## Al<sub>2</sub>Ga<sub>2</sub>B<sub>3</sub>As<sub>7</sub> in R3m
HSE results
computed electronic band gap: 0.95 eV

## bismuth vanadium chloride BiVCl<sub>6</sub> in R-3, -1% uniaxial strain parallel to [0001]
DFT-LDA results
total magnetic moment per atom: 0.25 μB/atom

## HfBa<sub>2</sub>OS<sub>3</sub> in Immm
SevenNet-0+D3(BJ) (machine-learned potential) results
average volume per atom: 23.8 Å^3/atom

## Au<sub>5</sub>Zn intermetallic in P-62m, uniaxially strained by -1.5% along [0001], zero transverse strain
PET-OMat-S (machine-learned potential) results
ΔE vs. the undeformed cell: 2.194 meV atom⁻¹
uniaxial stress (tension positive): -2.699 GPa

## KCuH3 in I4/mmm
GGA-PBEsol results
elastic stiffness coefficient c<sub>11</sub>: 54.28 GPa
elastic stiffness coefficient c<sub>12</sub>: -5.94 GPa
elastic stiffness coefficient c<sub>13</sub>: 17.73 GPa
elastic stiffness coefficient c<sub>33</sub>: 37.63 GPa
elastic stiffness coefficient c<sub>44</sub>: 28.78 GPa

## Rh<sub>3</sub>Cu<sub>2</sub>Ag<sub>2</sub> intermetallic in Amm2
r2SCAN+D3(BJ)-ATM results
remark: doubtful: it includes the strain energy of another functional's geometry
heat of formation: 0.15 eV/atom

## gold aluminum selenide AuAlSe<sub>2</sub> in I-42d
mBEEF results
directionally averaged hole effective mass (harmonic mean): 0.283 mₑ

## C<sub>12</sub>H<sub>18</sub>Cd<sub>2</sub>Cl<sub>4</sub>N<sub>6</sub>Te<sub>2</sub> in P-1
r2SCAN+D3(BJ) results
remark: doubtful
directionally averaged hole effective mass (harmonic mean): 1.601 mₑ